With HSE06 on r²SCAN geometries, we obtain for an O atom (bonded to 3 In and 1 Zn; to 2 In and 2 Zn without the defect; 2.92 Å from the defect) at an O vacancy holding one H (charge -1; as H on metal; the missing O was bonded to 2 In, 1 Ga and 1 Zn; nearest metals In at 1.6 Å, In at 2.0 Å, Zn at 2.2 Å, Ga at 3.3 Å and Ga at 3.4 Å) in amorphous InGaZnO4 (remark: such values missed their lab check; a learned potential made the glass; metals trap two of the electrons, and in HSE06 such forms are almost never as stable as charge +1) a NQCC C_Q for ¹⁷O of -2.47 MHz.